Computed values

Q: What does PBEsol give for a (100) surface slab of Fe7Ni3 (roughly 13 Å in thickness, corresponding to a {110} face of the cubic parent)?
A: The magnetic moment per atom is 1.9 Bohr magnetons per atom.